First-principles data

rVV10 run on monoclinic Au2 Cl1 F3 (C2, #5), C2 order with 38% unlike pairs finished: energy per atom referenced to the C2-ordered phase with 50% unlike pairs = 4.791 meV atom⁻¹